Simulation summary

According to HSE06 ΔSCF on r²SCAN geometries, an O atom (neighbours In at 2.08 Å (which has 5 O), In at 2.11 Å (5 O), In at 2.11 Å (6 O)) in amorphous In-Ga-Zn oxide (In:Ga:Zn = 2:1:2) (defect-free, quenched sample 2) (remark: not checked against measurements; a learned potential made the glass) has an O 1s XPS binding energy shift vs. the mean over O atoms in the defect-free film of -0.61 eV.

At the harmonic transition-state theory on rev-vdW-DF2 level, the reaction Ti(C2H4)CpCl2* → TiCpCl2* + C2H4* on Al-terminated Al3Ti(110) (remark: this method missed its lab check on barriers) shows a log10 of the forward rate coefficient in s⁻¹ at 200 °C of 7.4, a log10 of the forward rate coefficient in s⁻¹ at 300 °C of 8.7, a log10 of the forward rate coefficient in s⁻¹ at 400 °C of 9.5 and a base-10 logarithm of the per-site reverse rate constant in s⁻¹ at 300 °C and unit coverages of 4.0.